Computed values

According to B3LYP-D4/C-PCM with no outer waters, the [Ca(C2H6O7P2)(H2O)5] species in an aqueous medium (capped trigonal prismatic, singlet, ligand bound by 2 phosphoryl O, protonated at alcohol O and phosphoryl O ×2; ligand, in any protonation state: 1-hydroxyethane-1,1-diphosphonate) has a shortest bond length from Ca to the ligand's phosphoryl O of 2.303 Å, a longest bond length from Ca to the ligand's phosphoryl O of 2.372 Å, a d_min(Ca–OH2) of 2.411 Å and a longest Ca–water bond distance of 2.510 Å.